the reaction Ir(MeCp)(chd)(g) + 9/2 CH3CH2OH(g) → Ir(s) + 9/2 CH3CHO(g) + 6 C2H4(g) (chd: 1,3-cyclohexadiene) was studied in r2SCAN+rVV10//rev-vdW-DF2 (remark: this method missed its lab check, putting depositions too far uphill), where its electronic energy change of the reaction, ΔE equals 5.13 eV, its reaction Gibbs energy at 200 °C with all gaseous species at partial pressures of 1 bar equals 0.19 eV, its reaction Gibbs energy at 300 °C with all gaseous species at partial pressures of 1 bar equals -0.70 eV and its reaction Gibbs energy at 400 °C with all gaseous species at partial pressures of 1 bar equals -1.57 eV.
Within rev-vdW-DF2, the reaction 3/2 Zn(C2H5)2(g) + RuOF4(g) → Ru(s) + 3/2 ZnF2(g) + 1/2 CF2O(g) + 5/2 C2H6(g) + 1/2 CO(g) (remark: this method missed its lab check, putting depositions too far uphill) is found to have an electronic energy change of the reaction, ΔE of -5.17 eV, a reaction Gibbs energy at 200 °C with all gaseous species at partial pressures of 1 bar of -6.67 eV, a reaction Gibbs energy at 300 °C with all gaseous species at partial pressures of 1 bar of -6.97 eV and a reaction Gibbs energy at 400 °C with all gaseous species at partial pressures of 1 bar of -7.27 eV.
Within RPBE//rev-vdW-DF2, the reaction MoH2Cp2(g) + 2 NH3(g) → Mo(s) + 4 C2H4(g) + 2 HCN(g) (remark: this method missed its lab check, putting depositions too far uphill) is found to have an electronic energy change of the reaction, ΔE of 2.99 eV, a reaction Gibbs energy at 200 °C with all gaseous species at partial pressures of 1 bar of 0.18 eV, a reaction Gibbs energy at 300 °C with all gaseous species at partial pressures of 1 bar of -0.37 eV and a reaction Gibbs energy at 400 °C with all gaseous species at partial pressures of 1 bar of -0.91 eV.
Within optB88-vdW//rev-vdW-DF2, the reaction Rh(EtCp)(chd)(g) + 9/4 (CH3)3CNH2(g) → Rh(s) + 79/8 C2H4(g) + 9/4 HCN(g) (chd: 1,3-cyclohexadiene) (remark: this method missed its lab check, putting depositions too far uphill) is found to have an electronic energy change of the reaction, ΔE of 10.26 eV, a reaction Gibbs energy at 200 °C with all gaseous species at partial pressures of 1 bar of 2.21 eV, a reaction Gibbs energy at 300 °C with all gaseous species at partial pressures of 1 bar of 0.73 eV and a reaction Gibbs energy at 400 °C with all gaseous species at partial pressures of 1 bar of -0.73 eV.
the reaction Mo(C6H6)2(g) + 2 SiH3CH3(g) → MoSi2(s) + 2 C6H6(g) + C2H2(g) + 5 H2(g) was studied in rev-vdW-DF2 (remark: this method missed its lab check, putting depositions too far uphill), where its electronic energy change of the reaction, ΔE equals 0.71 eV, its reaction Gibbs energy at 200 °C with all gaseous species at partial pressures of 1 bar equals -2.65 eV, its reaction Gibbs energy at 300 °C with all gaseous species at partial pressures of 1 bar equals -3.24 eV and its reaction Gibbs energy at 400 °C with all gaseous species at partial pressures of 1 bar equals -3.84 eV.
the reaction W(C6H6)2(g) + 5 SiH2Cl2(g) → WSi2(s) + 3 SiCl2(g) + 6 C2H2(g) + 3 H2(g) + 4 HCl(g) was studied in rev-vdW-DF2 (remark: this method missed its lab check, putting depositions too far uphill), where its electronic energy change of the reaction, ΔE equals 17.78 eV, its reaction Gibbs energy at 200 °C with all gaseous species at partial pressures of 1 bar equals 9.66 eV, its reaction Gibbs energy at 300 °C with all gaseous species at partial pressures of 1 bar equals 8.14 eV and its reaction Gibbs energy at 400 °C with all gaseous species at partial pressures of 1 bar equals 6.61 eV.